DFT results

r2SCAN+rVV10 gives the reaction HfCp2Me2 → Hf(C5H5)2Me* + Me* (HfCp2Me2 = bis(cyclopentadienyl)dimethylhafnium) at a full inhibitor layer of trimethoxy(propyl)silane (bound by Si(nPr)(OMe)3 → SiC5H13O2* + CH2O* + ½ H2; 2.0 per nm²), less one molecule per cell, on clean W(110) surface (1.48 nm² cell) (remark: not checked against measurements; from a constrained structure, not a true saddle; the reference layer relaxed to a lower form; the true top may be higher) a transition-state energy (relative to the separated reactants) of -0.33 eV, an activation barrier (from the adsorbed state) of 1.52 eV and a shift of the transition-state energy by the inhibitor (inhibited less uninhibited surface, each at its best site) of 2.07 eV.
HSE06 ΔSCF on r2SCAN+rVV10 geometries gives a C atom (in C4H12NSi; bonded to 3 H and Si; one of 2 alike) of the adsorbed product of the step O-H* + SiMe2(NMe2)2 → O-SiMe2(NMe2)* + HNMe2 on amorphous SiO2 surface at a coverage of 4.1 OH per nm² (coverage 0.69 per nm²) (remark: its lab check passed, but had no case like this; one small patch, and a learned potential made the glass; the surface is metastable, as it has a lower form; the product may have lower forms) a core-level C 1s binding energy (from the vacuum level of the adsorbate-free surface, calibrated to one measured line) of 290.01 eV.
transition-state theory on rev-vdW-DF2//r2SCAN+rVV10 gives the reaction H* + H* → H2(g) (recombinative desorption) at neighbouring atoms of two dimers in one row (Si-H and Si-H) on otherwise clean Si(001)-2×1, calculated in a cell of four dimers (1.18 nm² cell) (remark: r2SCAN+rVV10 missed its lab check on barriers; a bare dimer is flat rather than buckled in some state; a state with two lone dangling bonds may have a lower, spin-polarized form; an unconfirmed saddle) a log10 of the rate constant of crossing the barrier in s⁻¹ (400 °C) of -0.5, a log10 of the rate constant of crossing the barrier in s⁻¹ (600 °C) of 3.0, a log10 of the rate constant of crossing the barrier in s⁻¹ (800 °C) of 5.1 and a log10 of the rate constant of crossing the barrier in s⁻¹ (1000 °C) of 6.6.
LDA on r2SCAN+rVV10 geometries gives substitutional manganese at the Hf site in the 180° polarization domain wall lying on (010) in Pca2_1 Hf0.5Zr0.5O2 (with the tetragonal pattern reversed and the polar layers in register, which is locally Pbca, cations ordered in planes that alternate along c, charge 0, defect at (0, 0, 0) of the non-polar parent's cell, one defect per 53 Å² of wall) (remark: not checked against measurements) a binding energy to the wall (positive if they attract) of -0.003 eV and a size of its energy difference between the two domains of 0.002 eV.
HSE06 ΔSCF on r2SCAN geometries gives a Ga atom (with a share of the trapped electrons; neighbours O at 1.86, 1.91 and 1.91 Å; nearest metal Ga at 2.57 Å; 1.65 Å from the defect) at an O vacancy (charge 0; the missing O was bonded to 2 Ga and 1 Zn; nearest metals Ga at 1.4 Å, Ga at 1.7 Å, Zn at 2.0 Å, Zn at 3.0 Å and In at 3.2 Å) in amorphous In-Ga-Zn oxide (In:Ga:Zn = 2:1:2) (remark: not checked against measurements; a learned potential made the glass) a core-level Ga 2p binding-energy shift (relative to its element's mean in the defect-free film) of -0.38 eV.
r2SCAN meta-GGA gives an O atom (bonded to 2 In, 1 Ga and 1 Zn; 3.38 Å from the defect) at interstitial H (charge +1; as a hydroxyl; nearest metals In at 2.6 Å, In at 2.6 Å, In at 3.0 Å, Ga at 3.0 Å and Zn at 3.3 Å) in amorphous InGaZnO4 of low density (4.75 g/cm³) (remark: not checked against measurements; a learned potential made the glass; without the cell's charged background, about 0.2 eV higher per unit of positive charge; with the core hole its sign may differ) an initial-state O 1s binding-energy shift (relative to its element's mean in the defect-free film) of 0.16 eV and an initial-state O 1s binding-energy shift (relative to the same atom without the defect) of 0.41 eV.
r2SCAN+rVV10 predicts that pseudomorphic W on Rh(110) (3 monolayers) (remark: the slab's magnetism may be an artefact) has a work function of 4.43 eV, a shortest distance from the first layer to substrate Rh of 2.62 Å, a Bader charge per atom of the first layer of 0.59 e, a magnitude of the top layer's Hirshfeld spin moment per atom of 0.01 μB and a top layer's d-band centre relative to the Fermi level of 0.05 eV.
ωB97X-D3(BJ) predicts that gaseous MoCpMe (name: (cyclopentadienyl)(methyl)molybdenum) has a shortest Mo-C distance (center to ligand) of 2.140 Å, a longest Mo-C distance (center to ligand) of 2.347 Å and a C-Mo-Cp angle of 166 degrees.